According to HISS, an O vacancy with added 2 H near the interface of amorphous HfO2 on amorphous InGa3Zn2O8 (1.4 Å into the amorphous InGa3Zn2O8 from interface 1) (remark: one site in one model; the glass itself may hold the carrier; the passivant doesn't stay bonded at the defect; includes a wider rearrangement of the stack; the same calculation in HSE06 missed its lab check) has a defect level (+4/+2) above EV of a-InGa3Zn2O8 of 3.64 eV.
At the r²SCAN+rVV10//rev-vdW-DF2 level, Mo(C2H5)F2(ads) → Mo(C2H5)F(ads) + F(ads) on the Mo(110) surface (remark: the same calculation in rev-vdW-DF2 missed its lab check; the saddle has no imaginary mode on a rigid slab) shows an activation barrier relative to the adsorbed reactant of 0.44 eV.
According to r²SCAN+rVV10, the reaction H2Se(g) → SeH* + H* (dissociative adsorption) at the two atoms of one dimer (bare Si and bare Si) on Cl-terminated Si(001)-(2×1) except at the reaction site (periodic surface cell, 2.36 nm²) has a ΔE_ZPE of the intrinsic activation barrier (adsorbed state → TS) of -0.07 eV, a difference in zero-point energy between the transition state and the separated reactants of 0.02 eV, a zero-point correction to E_ads before reaction of 0.08 eV and a ZPE correction to the reaction energy, separated reactants → product of 0.08 eV.
At the CCSD(T)//PBE0-D3(BJ) level, the gas-phase reaction InBr3(NH3) → InBr3 + NH3 shows a BDE_298 of 111.9 kJ mol⁻¹.
According to r²SCAN+rVV10, one Cr atom on an ideal, vacancy-free GaSe ML membrane (freestanding) (at the transition state for crossing the sheet) has an E_def of the sheet of 1.89 eV.
At the ωB97M(2)//PBE0-D3(BJ) level, the gas-phase reaction Ti(NEt2)4 + H2 → TiH(NEt2)3 + HNEt2 (remark: not checked against measurements) shows a heat of reaction at 298 K (ΔH, negative if exothermic) of 75.3 kJ mol⁻¹.
According to HSE06 + one-dimensional multiphonon theory, the V_O-H_i complex in monoclinic GaInO4Zn (space group #10) (ordered cation arrangement, at the O site with 1 Ga and 3 In nearest neighbours, mean distance 2.15 Å, net magnetization 0 μB in charge state +3 and 1 μB in charge state +2, metastable structure in charge state +2) (remark: one charge is never the lowest (negative U); the pair isn't bound at some charges; an unsure charge correction; from an extrapolated curve; near or past the s-wave limit, so it only shows fast capture; such values missed their lab check badly, and real capture can be far faster) has a direct multiphonon electron capture cross-section at 300 K, charge state +3 of 4.9e-12 cm², a direct multiphonon electron capture cross-section at 150 K, charge state +3 of 7.8e-12 cm², a direct multiphonon electron capture cross-section at 450 K, charge state +3 of 3.6e-12 cm², an electron capture coefficient Cn at 300 K by direct multiphonon capture, initial charge state +3 of 0.00011 cm³/s and an apparent activation energy for thermally activated electron capture, from σn(T) near 300 K, capture at charge +3 of -0.02 eV.
At the DD-RSH-CAM level, vanadium (V, which isn't a vacancy) on Si's site in 3C-SiC (space group F-43m) (remark: a lower state may be missing; this method missed its lab check on levels) shows a free-to-bound emission linewidth at 300 K (hole capture in charge state 0) of 0.44 eV.
At the optB88-vdW//r²SCAN+rVV10 level, the reaction [C11H19O2]* + HfCl4 → Cl* + [C11H19O2]HfCl3* at a full inhibitor layer of 2,2,6,6-tetramethyl-3,5-heptanedione (enol) (bound by Hthd + OH* → C11H19O2* + H2O; 1.7 per nm²) on amorphous HfO2 surface with an OH density of 6.7 nm⁻² (simulation cell cross-section 1.19 nm²) (remark: not checked against measurements; an unconfirmed saddle; one patch of a glass that a learned potential made) shows an ETS relative to the separated reactants of -0.13 eV and an activation energy from the adsorbed state of 0.46 eV.
At the LC-ωPBE-D3(BJ)/SMD//B3LYP-D4 with no outer waters level, the aqueous conversion of [MoO2(HPO4)(OH)(H2O)2]⁻ (distorted octahedral, singlet, ligand bound by 1 phosphoryl O, protonated at phosphoryl O) to [MoO2(HPO4)(OH)(H2O)]⁻ (octahedral, singlet, ligand bound by 2 phosphoryl O, protonated at phosphoryl O) (balanced by liquid water; ligand, in any protonation state: phosphate) (remark: not checked against measurements) shows a standard Gibbs energy change (ΔG°, 25 °C) of -7.5 kJ mol⁻¹.
At the DD-PBE0 on HSE06 geometries level, the V_N-V_Si complex in sinoite (N2OSi2) (charge +1, spin 1, about C1 symmetry, nucleus: N with 1 N at 1.40 Å and 2 Si at 1.82 to 1.95 Å, 5.05 Å from the atom with the most spin) (remark: the sign means little, as η is near 1) shows a ¹⁴N nuclear quadrupole coupling constant of 4.04 MHz.
According to RPBE//rev-vdW-DF2, the reaction cyclo[C(CH2CH3)CH(O)CHCHCHCH]* → PhEt* + O* on Ru(10-15) (PhEt: ethylbenzene) (remark: not checked against measurements) has a ΔEr (each adsorbed species calculated separately) of -1.69 eV.